Calculated properties

PBE+D3(BJ) gives α-Bi2Se3 (under biaxial strain of -2% in the (0001) plane) a strain normal to the (0001) plane of 2.174 %.
PBEsol gives hcp Ru [P63/mmc] (+2% biaxial strain in the (0001) plane) a strain normal to the (0001) plane of -1.115 %.
PBE+D3(BJ) gives Mo2SSeTe2 [No. 156] (under biaxial strain of -1.5% in the (0001) plane) a strain normal to the (0001) plane of 0.629 %.
r2SCAN predicts that CaHgOS [P63mc] (+1.6% biaxial strain in the (0001) plane) has a strain normal to the (0001) plane of -1.446 %.
PBE+D3(BJ) predicts that brucite-type H2CdO2 (under biaxial strain of -2.4% in the (0001) plane) has a strain normal to the (0001) plane of 2.057 %.
PBE+D3(BJ) predicts that Nb2Se3Te [P3m1] (+1% biaxial strain in the (0001) plane) has a strain normal to the (0001) plane of -0.495 %.
PBEsol gives ZnCdSSe [No. 156] (under biaxial strain of -2% in the (0001) plane) a strain normal to the (0001) plane of 1.460 %.
PBE+D3(BJ) gives Mo2W2S3Se5 [No. 156] (under biaxial strain of -1% in the (0001) plane) a strain normal to the (0001) plane of 0.373 %.